DFT results

At the PBEsol level, BaBiO2I (I4mm) ([100]–[001] shear strain: +2.25%) shows a static dielectric constant of 23.6.
At the PET-OMat-S (machine-learned potential) level, CsInW2O8 (P-3m1) shows a bulk modulus of 26 GPa.
According to PET-OMat-S (machine-learned potential), WCuNi2 (I-4m2) has a shear modulus (Hill average) of 65.99 GPa, a Young's modulus (Hill average) of 180.0 GPa, an elastic constant C11 of 274.1 GPa, an elastic constant C12 of 208.3 GPa, an elastic constant C13 of 187.0 GPa and an elastic constant C33 of 268.9 GPa.
According to PET-OMat-S (machine-learned potential), RbWF6 (R-3) (lattice fixed to that of RbCrF6) has a lowest optical phonon at the zone centre (negative if imaginary) of 67.31 cm⁻¹.
According to HSE03, WV (Fd-3m) has a density of states within about 0.2 eV of the Fermi level of 0.834 states/eV per atom.
At the PBEsol level, B2Al4P5As (P3m1) (-0.75% biaxial strain in the (0001) plane) shows a lowest optical phonon at the zone centre (negative if imaginary) of 54.48 cm⁻¹.
At the r2SCAN level, Ga2PBi (P3m1) shows a density of states within about 0.2 eV of the Fermi level of 0.113 states/eV per atom.
According to r2SCAN, Sc2Ag3 (I4/mmm) (P = 10 GPa) has a change in volume of -8.364 %.